Computed values

Q: What does r²SCAN on HSE06 geometries give for the Zr_Al-Ca_Al complex in alpha-Al₂O₃ (charge +2, spin 1, about C1 symmetry, nucleus: Al with 6 O at 1.79 to 2.16 Å, 2.16 Å from the atom with the most spin)?
A: The quadrupole coupling eQVzz/h of ²⁷Al is -7.01 MHz and the net spin on the atom (in its Voronoi cell) is -0.005 electrons.

Q: What does HSE06 give for fluorine incorporated in place of oxygen in an amorphous oxide of In, Ga and Zn in the atomic ratio 2:1:2 (at an O site originally bonded to Ga at 1.90 Å, In at 2.04 Å, In at 2.11 Å) (remark: a learned potential made the glass; not checked against measurements; one site in one model; one of its charges may have a lower form)?
A: The transition level below conduction band (+1/-1) is -0.91 eV.